Simulation summary

- gaseous MnCp(CO)2(OH2)⁺, doublet, cation of: aquadicarbonyl(cyclopentadienyl)manganese: ωB97X-D3(BJ) min. Mn-C distance (centre to ligand) 1.893 angstrom, longest center-to-ligand Mn–C distance 2.166 angstrom, central atom–ligand distance d(Mn–O) 2.030 angstrom, C-Mn-C bond angle 88 deg, C–Mn–Cp(centroid) angle 121 deg, ∠C–Mn–O 96 deg
- amorphous InGaZnO₄ cooled from the melt at 3 K/ps, O atom (bonded to 2 In and 2 Ga; 3.37 Å from the defect) at an O vacancy holding two H (charge 0; as two H on metals; the missing O was bonded to 2 In and 2 Zn; nearest metals In at 2.0 Å, Zn at 2.0 Å, Zn at 2.2 Å, In at 2.7 Å and Ga at 3.3 Å): HSE06 on r2SCAN geometries (remark: such values missed their lab check; a learned potential made the glass) ¹⁷O quadrupolar coupling constant C_Q -2.00 MHz